DFT results

HfO2 [Pca21], N on O's site next to Ta on Hf's site, charge +1, spin 1/2, on the O site with 3 Hf at a mean 2.10 Å, about C1 symmetry, nucleus: Ta with 1 N at 2.00 Å and 6 O at 2.02 to 2.15 Å, part of the defect, 2.0 Å from the atom with the most spin
functional: DFT-HSE06
remark: transition-metal guests' couplings missed their lab check; the electron may be partly the host's own; the isotropic part lacks core polarization; in a test radical the isotropic part was over 25% off the all-electron value
anisotropic hf constant b(¹⁸¹Ta) (defined by A∥ = a + 2b): 2.36 MHz

baddeleyite (zirconia), lanthanum–tantalum defect pair (La$_{\mathrm{Zr}}$–Ta$_{\mathrm{Zr}}$), charge +1, spin 1/2, about C1 symmetry, nucleus: Ta with 7 O at 1.90 to 2.33 Å, part of the defect, 2.12 Å from the atom with the most spin
functional: r2SCAN on HSE06 geometries
remark: transition-metal guests' couplings missed their lab check; a lower, rearranged state exists; the isotropic part lacks core polarization; in a test radical the isotropic part was over 25% off the all-electron value
anisotropic hf constant b(¹⁸¹Ta) (defined by A∥ = a + 2b): 2.63 MHz